Computed values

| Crystal | Space group | Case | Method | Result |
|---|---|---|---|---|
| LaLiSe2 | I41/amd | element: Li | PBEsol, harmonic | lowest Γ-point optical phonon frequency (PBEsol, negative if imaginary) 57 cm-1; PBEsol maximum zone-center phonon frequency without the nonanalytic term 169 cm-1; PBEsol-calculated frequency of the lowest-lying cell-doubling phonon (negative for an unstable mode) 32 cm-1; most negative phonon frequency (PBEsol, 0 if no imaginary modes) 0 cm-1; upper edge of the PBEsol phonon spectrum 252 cm-1; centroid of the PBEsol phonon density of states 120 cm-1 |
| OsSnZr | P-62m | element: Sn | PBEsol, harmonic | lowest Γ-point optical phonon frequency (PBEsol, negative if imaginary) 88 cm-1; PBEsol maximum zone-center phonon frequency without the nonanalytic term 234 cm-1; PBEsol-calculated frequency of the lowest-lying cell-doubling phonon (negative for an unstable mode) 27 cm-1; most negative phonon frequency (PBEsol, 0 if no imaginary modes) 0 cm-1; upper edge of the PBEsol phonon spectrum 251 cm-1; centroid of the PBEsol phonon density of states 146 cm-1 |
| HgNa2Sb2Sr | Pmc21 | element: Hg | PBEsol, harmonic | lowest Γ-point optical phonon frequency (PBEsol, negative if imaginary) 35 cm-1; PBEsol maximum zone-center phonon frequency without the nonanalytic term 189 cm-1; PBEsol-calculated frequency of the lowest-lying cell-doubling phonon (negative for an unstable mode) 14 cm-1; most negative phonon frequency (PBEsol, 0 if no imaginary modes) 0 cm-1; upper edge of the PBEsol phonon spectrum 196 cm-1; centroid of the PBEsol phonon density of states 101 cm-1 |
| BaCu4Se3 | Cmcm | element: Cu | PBEsol, harmonic | lowest Γ-point optical phonon frequency (PBEsol, negative if imaginary) 35 cm-1; PBEsol maximum zone-center phonon frequency without the nonanalytic term 285 cm-1; PBEsol-calculated frequency of the lowest-lying cell-doubling phonon (negative for an unstable mode) -8 cm-1; upper edge of the PBEsol phonon spectrum 291 cm-1 |